Calculated properties

Au4MnHf in P4/mmm, no. 123 (P = 8 GPa) was studied in DFT-PBEsol, where its near-Fermi-level density of states (DOS, window half-width ≈ 0.2 eV) equals 0.430 states/eV per atom, its spin polarization near the Fermi level equals 15.44 % and its maximum spin magnetic moment on a single atom equals 3.900 Bohr magnetons.
NbMnRuIr in F-43m was studied in hybrid DFT (HSE06), where its near-Fermi-level density of states (DOS, window half-width ≈ 0.2 eV) equals 0.119 states/eV per atom, its spin polarization near the Fermi level equals -12.43 %, its VRH shear modulus G equals 119.7 GPa, its aggregate Young's modulus Y (VRH) equals 308.2 GPa, its C11 equals 373.3 GPa and its C12 equals 176.4 GPa.